First-principles data

The (10-10) surface plane of wurtzite CuCl (d_slab = 13.2 Å) was studied in GGA-PBE (remark: doubtful: the cells may differ in a second way, such as a distortion that only some of them made, so their differences needn't come from the stated change), where its γ_surf equals -0.1 J m-2. Within GGA-PBEsol, the (100) surface plane of In2O3 in C2/m, no. 12 (d_slab = 17.4 Å) is found to have an ionization potential (IP) of 6.4 eV. When In2O3 (Ia-3) is measured, the ionisation energy is 8.15 eV. B substituting for Si (site 3 of 5) in Si5C4Ge in Cm (1 in 15) was studied in GGA-PBEsol, where its near-Fermi-level density of states (DOS, window half-width ≈ 0.4 eV) equals 0.068 states/eV per atom. The (11-20) surface plane of SnGe3 in P3m1, no. 156 (4.2 Å layer with hydrogen surface passivation) was studied in GGA-PBEsol, where its calculated energy band gap equals 2.5 eV. SnGe2SeTe2 in P3m1 was studied in HSE06@PBE, where its calculated energy band gap equals 0.8 eV. Within DFT-LDA, the (11-20) surface of L11 PtCu in R-3m (6.8 Å film) is found to have a near-Fermi-level density of states (DOS, window half-width ≈ 0.2 eV) of 0.710 states/eV per atom. Within GGA-PBE, V_Zr× in α-Zr (36-site supercell, all Δμ = 0 relative to the elemental phases) (remark: doubtful: it includes the strain energy of another functional's geometry) is found to have a formation energy of 1.7 eV. In the lab, Zr (β (bcc), Im-3m) shows a vacancy formation energy of 1.75 eV. CsYCdN2 in P-4m2, no. 115 was studied in r²SCAN, where its calculated energy band gap equals 0.4 eV. Within r²SCAN, FeNi3B4 in Amm2 is found to have a near-Fermi-level density of states (DOS, window half-width ≈ 0.2 eV) of 0.329 states/eV per atom, a spin polarisation in the vicinity of the Fermi level of -17.44 % and a maximum site-projected spin moment of 1.365 μB. Within rev-vdW-DF2, a sheet of InGaS2 in P-3m1 (2 layers) (remark: doubtful) is found to have an ionization potential (IP) of 6.5 eV. The (110) surface plane of LiI in Fm-3m, no. 225 (d_slab = 6.3 Å) was studied in HSE06@PBE, where its calculated smallest direct gap equals 4.144 eV. When bulk LiI (rock salt, Fm-3m) is measured, the band gap is 6.1 eV (mostly low-temperature values). Within GGA-PBEsol, the (11-20) surface plane of AgGaSeTe in P3m1, no. 156 (d_slab = 7.7 Å) is found to have a CBM depth below vacuum of 4.3 eV.